DFT results

We ran HSE06 on RaSrCaFeO6 in F-43m (remark: doubtful: it includes the strain energy of another functional's geometry) and found that its enthalpy of formation is -1.99 eV per atom. When Au2 Na1 Rb3 Sb2 in Pm, #6 is calculated with PBEsol, the enthalpy of formation is -0.43 eV per atom. When Cd1 Cu4 Zr1 in F-43m, #216 is calculated with r²SCAN, the V/N is 14.3 Å³/atom. When Hf3 W1 in Immm, #71 is calculated with WC (remark: doubtful: it includes the strain energy of another functional's geometry), the enthalpy of formation is 0.08 eV per atom. We ran rMS-RPBEl on Au1 Co1 Pd2 Sn2 in P3m1, #156 and found that its enthalpy of formation is -0.24 eV per atom. When Ga1 In5 P6 in P3m1, #156 (under biaxial strain of +2% in the (0001) plane) is calculated with GFN1-xTB (tight binding), the E_strain is 7.996 meV/atom and the mean biaxial stress (tension positive) is 2.428 GPa. When Ag1 Ni1 Sn6 in R-3, #148 is calculated with r²SCAN, the electronic density of states near the Fermi level (within about 0.4 eV) is 0.400 states/eV per atom. We ran MACE-MPA-0 (machine-learned potential) on Ag4Sn in C2/m (+1.2% biaxial strain in the (100) plane) and found that its V/N is 19.3 Å³/atom.